Crystal	Space group	System	Functional	Remark	Result	lab value
Pb3ZrTi2O9	P4/mmm	-	GGA-PBEsol	-	CBM effective mass 0.72 m_e	-
Ni3Pt	Pm-3m	on the lattice of Ni3Fe	GGA-PBEsol	-	compression modulus 371 GPa	-
diantimony tritelluride (Sb2Te3)	-	2D sheet	GGA-PBEsol	-	a-axis lattice constant 4.222 Å; lattice parameter b 10.43 Å; nearest-neighbor distance averaged over all atoms 2.903 Å; thickness between the outermost atoms 6.477 Å	-
Rb2GeSe3	C2/m, No. 12	ε_biax = +1.5% in the (001) plane	GGA-PBEsol	doubtful	directionally averaged hole effective mass (harmonic mean) 1.641 m_e	-
Sc2TaNbO8	P2	-	mBJ	doubtful	directionally averaged hole effective mass (harmonic mean) 2.961 m_e	-
Tc2ThSi2	I4/mmm, No. 139	ε_biax = +1.6% in the (001) plane	SevenNet-l3i5 (machine-learned potential)	-	mean atomic volume 18.1 A^3/atom	-
Mn2SmSi2	I4/mmm, No. 139	-	GGA-PBEsol	-	E_form -0.53 eV/atom	-
C15 HfV2	Fd-3m	-1% biaxial strain in the (001) plane	GGA-PBEsol	-	mass per unit volume 9.910 g/cm^3; nearest-neighbor distance averaged over all atoms 2.674 Å; shortest bond length from V to its first coordination sphere 2.526 Å; distance from vanadium to the furthest atom in its first coordination sphere 2.565 Å; lattice strain Δd/d0 of the (001) planes 2.015 %	unstrained HfV2 (Laves C15, Fd-3m): density 9.3 g/cm³